DFT results

formula	symmetry	theory	remark	ω_max(Γ) [cm^-1]
Ti4AuIn3	P4/mmm	PET-OMAD-S (machine-learned potential)	without LO-TO splitting	232
WFeIr2	I4/mmm	PET-OMat-S (machine-learned potential)	without LO-TO splitting	230
CaZn2GaAl	I-4m2	GGA-PBEsol	without LO-TO splitting	249
MoAl2	Cmcm	GGA-PBEsol	without LO-TO splitting	424
TaV2W3	P4/mmm	GGA-PBEsol	without LO-TO splitting	309
MgZr2Pt	P4mm	EAM (force field)	without LO-TO splitting	289
Ni6Cu3Sn2Sb	P-3m1	GGA-PBEsol	without LO-TO splitting	230
BaSr4Zn	P4/mmm	PET-OMAD-S (machine-learned potential)	without LO-TO splitting	111